Calculated properties

Task: estimate the r2SCAN+rVV10 result for the reaction O-H* + InEt3 → O-InEt2* + C2H6 (first ligand exchange) on α-cristobalite SiO₂(101) at a hydroxyl coverage of 4.9 nm⁻² (one OH per silanol Si) (1.63 nm² supercell).
Answer: zero-point energy correction to the activation barrier from the adsorbed state -0.10 eV, zero-point energy of the transition state relative to that of the isolated reactants -0.07 eV, zero-point vibrational energy (ZPVE) correction to the adsorption energy prior to reaction 0.03 eV and ZPE(separated products) − ZPE(separated reactants) 0.04 eV